Computed values

We ran r²SCAN on interstitial H (charge -1) in amorphous indium gallium zinc oxide with an atomic ratio of In:Ga:Zn = 5:1:6 (remark: not checked against measurements; a learned potential made the glass; without the cell's charged background, about 0.2 eV higher per unit of positive charge; with the core hole its sign may differ; some sites include a lasting rearrangement of the glass; most sites probably have a lower form) and found that its mean of 16 per-site averages of the initial-state O 1s XPS binding energy shift for oxygen within 4 Å of the defect, with respect to the same atoms in its absence is -0.10 eV, its initial-state O 1s BE shift (avg. over O within 4 Å of the defect vs. same atoms without it, min. of 16 sites) is -0.37 eV and its initial-state O 1s binding energy shift (averaged over O atoms within 4 Å of the defect, relative to the same atoms in the defect-free structure, maximum of 16 sites) is 0.15 eV.

We ran LAK on r²SCAN geometries on an O atom (bonded to 1 In and 2 Ga; 3.42 Å from the defect) at interstitial H (charge -1; as a hydroxyl; nearest metals Zn at 2.6 Å, Zn at 2.7 Å, Zn at 2.8 Å, In at 2.9 Å and In at 3.3 Å) in amorphous InGaZnO4 cooled from the melt at 270 K/ps (remark: such values missed their lab check; a learned potential made the glass; metals trap two of the electrons, and in HSE06 such forms are almost never as stable as charge +1; includes a lasting rearrangement of the glass) and found that its oxygen-17 quadrupolar coupling C_Q is 5.21 MHz.

We ran HSE on the F dopant at the O site of amorphous In-Zn-O with cation ratio In:Zn = 2:1 (remark: a learned potential made the glass; not checked against measurements) and found that its standard deviation across sites of the reaction energy ΔE for V_O (q = +2) + ½F2 → filled vacancy (q = +1) at EF = E_CBM is 0.59 eV.

When the La vacancy in hexagonal La2O3 (spin state with total moment 1 μB for defect charge 0 and 0 μB for defect charge -1, metastable form of the defect at charge -1) is calculated with HSE (remark: the same atoms are lower as another defect), the trap level Et − Ev (0/1-) is 1.14 eV and the trap depth Ec − Et (0/1-) is 4.10 eV.

We ran r²SCAN on the (221) TB in monoclinic HfO2 and found that its closest Hf-Hf contact distance is 3.02 Å, its Hf-O distance of closest approach is 1.93 Å and its closest O-O contact distance is 2.43 Å.

We ran PBE0-D3(BJ) on the gas-phase reaction BMe2(NC4H8) → BMe2 + NC4H8 (NC4H8: pyrrolidino) (remark: not checked against measurements) and found that its bond dissociation enthalpy at 298 K is 497.3 kJ mol⁻¹ and its ΔS_rxn at 298 K and 1 bar is 196 J/(mol K).

When the gas-phase reaction InH3(CO) → InH3 + CO is calculated with a collision-limit estimate on ωB97M-V//PBE0-D3(BJ) (remark: not checked against measurements; at the collision or kT/h limit), the maximum possible log10 k∞ at 200 °C, k∞ in s⁻¹ is 13.0 and the maximum possible log10 k∞ at 300 °C, k∞ in s⁻¹ is 13.1.

When the elementary step CH3C(CH2)CH3* + * → CH3C(CH)CH3* + H* on Ru(10-15) is calculated with optB88-vdW//rev-vdW-DF2 (remark: the same calculation in rev-vdW-DF2 missed its lab check), the transition-state energy relative to the adsorbed reactant is 0.63 eV and the Ea,app (from the gas-phase reactant) is -1.14 eV.

When the reaction C5H13O2Si* + H* → C3H8 + C2H6O2Si* at a full inhibitor layer of trimethoxy(propyl)silane (bound by Si(nPr)(OMe)3 + H* → SiC5H13O2* + CH4O; 2.8 per nm²) on amorphous SiO2 with 4.1 OH per nm² (1.45 nm² cell) is calculated with transition-state theory on r²SCAN+rVV10 (remark: this method missed its lab check on layers' densities and losses; a higher saddle may lie on the way; one patch of a glass that a learned potential made; the slab has a lower form), the forward Arrhenius activation energy at 250 °C is 2.50 eV, the log10 of the forward Arrhenius prefactor in s⁻¹ at 250 °C is 12.6, the decadic logarithm of the rate constant for the forward step in s⁻¹ at 250 °C is -11.5 and the log10(k_rev/s⁻¹) at 250 °C is -20.7.

When gaseous BiCl⁻ (doublet, anion of: bismuth monochloride) is calculated with ωB97X-D3(BJ), the ZPVE is 0.017 eV and the vibrational constant ωe is 271 1/cm.

We ran DD-PBE0 + transition-state theory with r²SCAN prefactors on V_O in a-In-Ga-Zn-O (In:Ga:Zn = 2:1:3) (simulation cell of 162 atoms, sample ID 3) (remark: a learned potential made the glass; not checked against measurements; a lower path may be missing) and found that its effective activation energy of defect diffusion, charge state +2, 100 to 400 °C is 1.41 eV and its log D0 (base 10, D0 in cm²/s) from the Arrhenius relation D = D0 exp(-Ea/kT), q = +2, 100 to 400 °C is -0.9.

When an 8-layer stack of BN in Ab Bc Ca Ab Bc Ca Ab Bc stacking (stacking written from the bottom layer up, anion sites capitalized) is calculated with optB86b-vdW (remark: not checked against measurements), the cell parameter a (kept at the isolated-layer value) is 2.510 Å, the binding energy per pair of adjacent layers is 25.78 meV Å⁻², the ΔV (top vacuum − bottom vacuum) is 1017.5 mV and the out-of-plane 2D polarization (positive upward) is 9.009 pC/m.

When a Cl atom (bonded to B; accepting an H bond from O; one of 3 alike) of intact adsorbed BCl3 on TiN(111) with a mixed O/OH termination (O:OH = 2:1) filling all sites of the next N layer (adsorbed at a surface density of 1.08 × 10¹⁴ per cm²) is calculated with PBEsol ΔSCF on r²SCAN+rVV10 geometries (remark: not checked against measurements; an idealized termination), the Cl 2p3/2 BE shift (after adding the work function of the surface without adsorbates, reference: Cl attached to B in BCl3 vapor) is -3.98 eV.

We ran PBEsol with spin-orbit coupling on a CuInP2S6-type monolayer of CuInP2Se6 (relaxed from a polar start, dipole pointing up) (remark: not checked against measurements) and found that its absolute Γ-point VBM position (referenced to the vacuum above) is -5.308 eV and its CBM at Γ vs. vacuum (top surface) is -4.362 eV.

We ran HISS on O vacancy near the amorphous Al2O3/amorphous In3GaZn2O8 interface (3.2 Å from interface 1 in a-Al2O3, coordinated by 3 Al, EF at the a-In3GaZn2O8 VBM, chemical potential referenced to O2 molecules) (remark: one site in one model; not converged with the cell's size; a lower structure may be missing; not checked against measurements) and found that its formation energy, charge state +2 is -2.43 eV.

We ran GGA-PBEsol on calcium-doped HfO2, monoclinic P21/c polymorph, 3.12% cation-site substitution, 1.56% of O sites vacant as compensation (epitaxially strained to the (001) plane of the polar phase at +3% biaxial strain, in its own lowest-energy orientation, single Hf31CaO63 SQS) (remark: not checked against measurements) and found that its theoretical bandgap (counting any defect levels) is 3.89 eV.